an O vacancy near the interface of amorphous Al2O3 on β-Ga2O3(-201) (4.4 Å into the amorphous Al2O3 from interface 2, at a site bonded to 3 Al) was studied in TASK (remark: one site in one model; shallow levels aren't counted; a nearby site is lower; a lower state of another sort isn't counted; a lower structure may be missing), where its stable charge with the Fermi level at the VBM of β-Ga2O3 equals 2 e and its stable charge with the Fermi level at the CBM of β-Ga2O3 equals 1 e.